DFT results

monoclinic manganese disulfide (MnS2) (space group C2/m)
functional: r2SCAN+rVV10
vertical distance between the top and bottom atoms of a layer: 2.70 angstrom
layer strain upon isolation from the bulk: 0.0 %
stacking period per layer in the parent crystal: 5.77 angstrom
closest atomic contact between neighboring layers: 3.63 angstrom

Bi1.5Sb0.5S3 (space group Pnma), randomly substituted solid solution
functional: HSE06 hybrid DFT
calculated band-gap energy (incl. SOC): 1.53 eV
calculated smallest valence-to-conduction band separation at the same k-point: 2.07 eV
calculated bowing parameter b of the energy gap: 0.40 eV
bowing parameter b (with SOC): 0.59 eV

monoclinic Cd3O2S (space group Cc), Cd vacancy, 4a (0.06, 0.23, 0.51)
functional: HSE06 hybrid DFT
remark: further charges may be stable
trap level Et − Ev (+4/+3): 0.93 eV
trap depth Ec − Et (+4/+3): 0.21 eV
trap level Et − Ev (+3/+2): 1.02 eV
trap depth Ec − Et (+3/+2): 0.12 eV
trap level Et − Ev (+2/+1): 1.09 eV
trap depth Ec − Et (+2/+1): 0.05 eV

polar orthorhombic hafnia, Zr–vacancy pair moving on the Hf sublattice, q = -4
functional: r2SCAN meta-GGA
remark: The r2SCAN search in 96 sites also met a path whose top is at only about 2.3 eV; this method missed its lab check
E_mig (within the (0 1 0) plane): 2.77 eV

alpha-gallium arsenate, interstitial Ga
functional: r2SCAN with HSE06 band edges
remark: further charges may be stable
zero-phonon line energy E_ZPL for capture of a hole by the defect with charge +2: 3.01 eV
lattice relaxation energy for hole capture by the +2 charge state: 2.16 eV

tetragonal ZnBeO2 (space group I-42d), (110) surface plane, top layer O, then ZnBe
functional: r2SCAN meta-GGA
scalar surface stress ½ Tr f (positive if tensile): -0.1 N/m

monoclinic Ca7NbSi2N9 (space group P2_1/m), (010) surface plane, top layer a half layer of Ca, then Ca, a half layer of Ca and 2 N, from the bulk band edges
functional: r2SCAN meta-GGA
remark: The ionisation energy lies outside the usual range, so it may be wrong
electron affinity χ: -0.80 eV

Sr2ZnSbP (space group P21/m), P vacancy, in the growth that favours it most
functional: r2SCAN+rVV10 with HSE06 band edges
remark: further charges may be stable
formation energy at the VBM for charge state +2: 0.98 eV
formation energy at the VBM for charge state +1: 0.56 eV
formation energy at the VBM for charge state 0: 1.52 eV

BaSbO(BO3) (space group Pnma), interstitial O, in the growth that favours it most
functional: r2SCAN with HSE06 band edges
remark: further charges may be stable
formation energy (EF = Eg/2): 1.44 eV

hexagonal Sc6IrSb2 (space group P-62m), (11-20) surface plane, top layer Sc, then 2 Sc
functional: r2SCAN meta-GGA
E_vac − EF: 3.12 eV

cubic ordered AlSb0.25As0.75 (space group P-43m)
functional: r2SCAN+rVV10
shortest Al–As distance: 2.48 angstrom
shortest Al–Sb distance: 2.60 angstrom

trigonal Ge2As2Te5 (space group P-3m1), Te vacancy, 2d position, fractional coordinates 1/3, 2/3, 0.41
functional: DD-RSH-CAM
remark: further charges may be stable
trap level Et − Ev (+2/+1): 0.11 eV
trap depth Ec − Et (+2/+1): 0.22 eV

BaSi7N10 (space group Pc), K on Ba's site
functional: r2SCAN with HSE06 band edges
remark: further charges may be stable
trap level Et − Ev (0/-1): 1.04 eV
trap depth Ec − Et (0/-1): 4.23 eV

hexagonal Ni2SbTe2 (space group P6_3/mmc)
functional: r2SCAN+rVV10
layer strain upon isolation from the bulk: -1.1 %
stacking period per layer in the parent crystal: 7.95 angstrom
closest atomic contact between neighboring layers: 3.67 angstrom

CoGeTe (space group Pbca), (010) surface, ending in Ge over Co, from the bulk band edges
functional: r2SCAN meta-GGA
IP: 4.95 eV

CsNiCl3-type cesium cadmium bromide, In substituting for Cd, defect formation energy minimized over growth conditions
functional: r2SCAN+rVV10 with HSE06 band edges
remark: further charges may be stable
formation energy at the VBM for charge state +1: -2.06 eV
formation energy at the VBM for charge state 0: 0.71 eV
formation energy at the VBM for charge state -1: 3.33 eV

monoclinic Ag2ZrTe3 (space group P2_1/m)
functional: r2SCAN+rVV10
shortest Zr–Te distance: 2.74 angstrom
shortest Ag–Te distance: 2.78 angstrom

AuCu3-type MgPd3, (111) surface plane, top layer MgPd3, then MgPd3
functional: r2SCAN meta-GGA
E_vac − EF: 4.60 eV

Ag2BeSiS4 (space group I-4), Si on S's site
functional: r2SCAN with HSE06 band edges
remark: further charges may be stable
trap level Et − Ev (+4/+1): 0.10 eV
trap depth Ec − Et (+4/+1): 3.28 eV
trap level Et − Ev (+1/0): 0.93 eV
trap depth Ec − Et (+1/0): 2.45 eV
trap level Et − Ev (0/-1): 1.79 eV
trap depth Ec − Et (0/-1): 1.59 eV

orthorhombic Dy2OS2 (space group Pnma), Dy vacancy, Wyck. 4c, x/a = 0.16, y/b = 0.25, z/c = 0.76
functional: HSE06 hybrid DFT
remark: 4f levels left out
trap level Et − Ev (+3/+1): 0.52 eV
trap depth Ec − Et (+3/+1): 2.61 eV
trap level Et − Ev (+1/-3): 1.24 eV
trap depth Ec − Et (+1/-3): 1.89 eV

monoclinic Mo8O23 (space group P2/c), (001) surface plane, top layer a half layer of O, then MoO, a half layer of O and 2 O, from the bulk band edges
functional: r2SCAN+U
electron affinity χ: 6.20 eV

Sr4Hf3O10 (space group I4/mmm), (100) surface, ending in Sr4Hf3O10 over Sr4Hf3O10
functional: r2SCAN meta-GGA
outward displacement of the outermost Sr atoms relative to the slab centre: -0.25 angstrom
outward displacement of the outermost Hf atoms relative to the slab centre: -0.09 angstrom

In0.5Ga1.5O3 (space group R-3c), randomly substituted solid solution
functional: r2SCAN meta-GGA
volume: 10.4 Å³/atom

HfS0.222Se1.778 (space group P-3m1), randomly substituted solid solution
functional: HSE06 hybrid DFT
band gap from the valence band maximum to the conduction band edge at M: 1.37 eV
Ec(k ≈ (0, 0.29, 0.26)) − E_VBM: 1.59 eV

monoclinic silver indium diphosphate (AgInP2O7) (space group P2_1/c), (100) surface plane, top layer O, then O and P
functional: r2SCAN meta-GGA
surface energy per unit area: 0.54 J/m2

Nd2AuP2O (space group C2/m), (20-1) surface, ending in Nd over P
functional: r2SCAN meta-GGA
surface energy per unit area: 0.94 J/m2

orthorhombic Y2ZrS5 (space group Pnma), (110) surface plane, top layer S, then 2 S, from the bulk band edges
functional: HSE06 hybrid DFT
electron affinity χ: 4.10 eV

monoclinic BaBi2B4O10 (space group P2_1/c), vanadium substituting for Bi, crystallographic site 4e, x/a = 0.27, y/b = 0.65, z/c = 0.63
functional: HSE06 hybrid DFT
trap level Et − Ev (-1/-3): 4.14 eV
trap depth Ec − Et (-1/-3): 0.55 eV
trap level Et − Ev (-3/-4): 4.64 eV
trap depth Ec − Et (-3/-4): 0.06 eV

MgTi5O10 (space group P21/m), (001) surface, ending in 2 O over O
functional: r2SCAN meta-GGA
scalar surface stress ½ Tr f (positive if tensile): 1.2 N/m

monoclinic Ga2Si2O7 (space group P2_1/c), N substituting for O, crystallographic site 4e, x/a = 0.1, y/b = 0.21, z/c = 0.31
functional: r2SCAN with HSE06 band edges
remark: further charges may be stable
E_ZPL (electron capture, initial charge 0): 2.93 eV
Franck-Condon shift dFC for capture of an electron by a center of charge 0: 1.23 eV
average vibrational quantum for electron capture by a centre of charge 0: 76 meV
lower bound to the Huang-Rhys S factor for electron capture at a centre in charge state 0: 16.2
classical nonradiative multiphonon (NMP) barrier for electron capture in charge state 0: 0.58 eV
vertical emission energy for radiative electron capture by the 0 state: 1.69 eV

orthorhombic copper antimony disulfide (CuSbS2) (space group Pnma)
functional: HSE06 hybrid DFT
calculated single-layer band gap: 1.79 eV

trigonal Dy2O2(CN2) (space group P-3m1), (10-10) surface plane, top layer a half layer of CN2, then DyO
functional: r2SCAN meta-GGA
remark: 4f levels left out
energy of occupied surface states above the valence band maximum: 0.53 eV
energy separation of unfilled surface states below the conduction-band bottom: 0.67 eV
scalar surface stress ½ Tr f (positive if tensile): -0.1 N/m